DFT results

When CaAuAs (space group P-62m) is calculated with PET-OMAD-S (machine-learned potential), the volume is 20.4 Å3/atom.
We ran AFQMC on SrZnNCl (space group Cm) and found that its cohesive energy (E_coh) is 3.332 eV/atom.
We ran PBEsol on AgCu₂PS₄ (space group Pmn2₁) (uniaxially strained by +0.8% along [010]) and found that its energy relative to the unstrained structure is 0.280 meV per atom and its stress along the uniaxial loading direction (positive for tension) is 0.633 GPa.
When Mo₂RhAl (space group Pmmm) is calculated with HSE06, the D(E) averaged from about 0.2 eV below to about 0.2 eV above EF is 0.440 states/eV per atom and the mean Fermi speed is 5.515 10⁵ m/s.
We ran r2SCAN on Ti₂Zr₄B₃C (space group C2) and found that its theoretical density is 5.430 g cm⁻³, its mean nearest-neighbour distance is 2.264 angstrom, its a is 5.814 angstrom, its cell parameter along the b axis is 9.839 angstrom, its cell length c is 5.816 angstrom and its β (conventional cell) is 111.8 °.
We ran SevenNet-0 (machine-learned potential) on Ba₂HgSOBr₂ (space group Cm) (remark: doubtful: the cell and its end members may not have kept one structure) and found that its formation energy referenced to the C2/m phases of Ba₂HgO₂Br₂ and Ba₂HgS₂Br₂ is 38.87 meV per atom.
When Nb₃CrC₄ (space group Pm-3m) is calculated with PBEsol (remark: without LO-TO splitting), the ω_max(Γ) is 630 1/cm.
When MoRu₂ (space group I4/mmm) is calculated with optB88-vdW, the theoretical band gap is 0.00 eV.